Ca2BeSiF2 (P63/mmc) | r2SCAN | bulk modulus B<sub>0</sub>: 73 GPa
La2GeP2O2 (P-4m2) | r2SCANh | enthalpy of formation: -2.1 eV per atom
Li<sub>2</sub>MgCrRe<sub>2</sub>B<sub>6</sub>P<sub>12</sub> (Cm), temperature: 300 | r2SCAN | largest principal value of the r2SCAN BTE lattice thermal conductivity tensor at room temperature: 16.73 W/m·K | isotope-pure κ<sub>ph</sub> at room temperature, averaged over directions (BTE, r2SCAN): 12.07 W/m·K | 4ph scattering rate Γ<sub>4ph</sub> normalised by the total rate for heat-carrying modes at room temperature (BTE with r2SCAN force constants): 7.5 % | Λ<sub>50</sub> at room temperature (phonon BTE, r2SCAN): 60.2 nm | r2SCAN phonon thermal conductivity in the a direction at room temperature from Boltzmann transport theory: 16.73 W/m·K | phonon thermal conductivity along b at room temperature from r²SCAN Boltzmann transport calculations: 15.86 W/m·K
Sc4C3 (I-43d) | a model fitted to full electron-phonon transport (PBEsol, on bands fitted to HSE06's, with spin-orbit coupling) | maximum p-type power factor: 30 μW/(cm K²)